DFT results

Compound	System	Functional	Remark	Result
bare Si(001)-(2×1) surface, biaxial strain −3.0%	neutral S atom on Si's site, 2.22 nm² cell	HSE06-D3(BJ)//r2SCAN+rVV10	r2SCAN+rVV10 missed its lab check; its electronic state is in doubt; may include the trapping of the dopant's carrier	layer-9-to-top-layer segregation energy, negative values favour segregation -3.49 eV; segregation energy from the ninth to the second atomic layer, negative if favourable -1.62 eV; layer-9-to-layer-3 segregation energy, inter-row position, negative values favour segregation -0.37 eV; ΔE_seg (L9 → L3, sub-dimer-row site), <0 favourable -1.53 eV; E_seg(9→4), inter-row site, negative = favourable -0.23 eV; segregation energy from layer 9 to layer 6, negative if favorable -0.14 eV
Si(001)-(2×1)-H surface with the in-plane lattice strained −3.0% from its unstrained value	neutral Te atom on Si's site, 2.22 nm² cell	RPBE//r2SCAN+rVV10	r2SCAN+rVV10 missed its lab check	layer-9-to-top-layer segregation energy, negative values favour segregation -0.74 eV; segregation energy from the ninth to the second atomic layer, negative if favourable -0.22 eV; layer-9-to-layer-3 segregation energy, inter-row position, negative values favour segregation 0.10 eV; E_seg(9→4), inter-row site, negative = favourable -0.03 eV; ΔE_seg (L9 → L4, sub-dimer-row site), <0 favourable 0.20 eV; segregation energy from layer 9 to layer 6, negative if favorable 0.02 eV